First-principles data

Compound & Symmetry & System & Functional & Remark & Result \\
\hline
amorphous InGaZnO$_4$ cooled from the melt at 3 K/ps & - & In atom (bonded to 6 O; 3.91 Å from the defect) at an O vacancy holding one H (charge -1; as H on metal; the missing O was bonded to 2 In and 1 Ga; nearest metals Ga at 1.7 Å, In at 1.8 Å, In at 2.2 Å, Ga at 3.3 Å and Zn at 3.5 Å) & r²SCAN & not checked against measurements; a learned potential made the glass; it may ionize in a larger cell; metals trap two of the electrons, and in HSE06 such forms are almost never as stable as charge +1; without the cell's charged background, about 0.2 eV higher per unit of positive charge; with the core hole its sign may differ & initial-state ΔBE(In 1s) vs. the In mean in the defect-free film 0.10 eV; In 1s BE shift (initial state only, same atom, defective minus pristine) -0.15 eV \\
F_O in W(001)/o-Hf$_{0.5}$Zr$_{0.5}$O$_2$/W(001) & - & 2.2 angstrom from the electrode's outer atomic plane at interface no. 2, bonding partners 1 W and 2 Zr, 7.5×10¹³ per square centimetre & HSE06 & one site in one model; includes a wider rearrangement of the stack; not checked against measurements & defect formation energy, E$_F$ set by the metal electrode, μ from the total energies of the F$_2$ and O$_2$ molecules 0.16 eV \\
sinoite (disilicon dinitride oxide) & - & $\mathrm{B_{O}}$ & r2SCAN with HSE06 band edges & an unsure finite-size correction; the host's gap may be too narrow & (3+/+) level relative to the valence band maximum 0.99 eV; (3+/+) level's depth below the conduction band minimum 5.62 eV \\
bixbyite indium oxide & Ia-3 & $\mathrm{Hg_{In}}$, charge-state-specific ground-state geometry & HSE06 & not checked against measurements & change in defect formation energy at -1.5% volumetric strain under hydrostatic deformation, charge state -1, Fermi level at the VBM 112 meV; change in defect formation energy at +1.5% volumetric strain under hydrostatic deformation, charge state -1, Fermi level at the VBM -111 meV; ΔE$_f$ at -2% biaxial strain in the (001) plane, lowest-energy defect orientation, q = -1, E$_F$ = E$_{VBM}$ 84 meV; ΔE$_f$ at +2% biaxial strain in the (001) plane, lowest-energy defect orientation, q = -1, E$_F$ = E$_{VBM}$ -204 meV; change in defect formation energy at -1% strain under uniaxial stress along [110] for charge state -1, most favorable orientation, Fermi level at the VBM 6 meV; change in defect formation energy at +1% strain under uniaxial stress along [110] for charge state -1, most favorable orientation, Fermi level at the VBM -38 meV \\
pristine (0001) facet of α-phase Al$_2$O$_3$ & - & Si atom (bonded to 3 Cl and Si; one of 2 alike) of intact adsorbed Si2Cl6, adsorption density 0.73 nm⁻² & HSE06 ΔSCF on r2SCAN+rVV10 geometries & not checked against measurements; at best metastable, as a reacted form is lower & Si 2p3/2 binding energy shift relative to Si bonded to 3 Cl and Si in gas-phase Si$_2$Cl$_6$ 0.04 eV \\
gas-phase dissociative electron attachment e⁻ + MgCl(OiPr) → MgCl⁻ + OiPr & - & - & r2SCAN-D4//ωB97X-D3(BJ) & not checked against measurements & thermodynamic threshold energy at 0 K 2.46 eV \\
Al-site Zn at the symmetric tilt grain boundary with (112) boundary plane and [1-10] tilt axis in θ-CuAl$_2$ & - & solute concentration at the boundary of 1 atom/0.83 nm² & RPBE & not checked against measurements; the fracture surfaces are metastable & effect of solute on work of separation, per solute atom, Rice-Wang (positive = cohesion-enhancing, negative = embrittling), without solute rearrangement to other surface sites -0.23 eV \\
a-GaZnO (Ga:Zn = 1:1) & - & Zn atom (bonded to 5 O; 3.38 Å from the defect) at interstitial H (charge -1; as a hydroxyl; nearest metals Ga at 2.4 Å, Ga at 2.5 Å, Zn at 2.5 Å, Ga at 2.7 Å and Ga at 2.9 Å) & LAK on r2SCAN geometries & such values missed their lab check; a learned potential made the glass; metals trap two of the electrons, and in HSE06 such forms are almost never as stable as charge +1; includes a lasting rearrangement of the glass & C_Q (e²qQ/h) of ⁶⁷Zn -12.6 MHz \\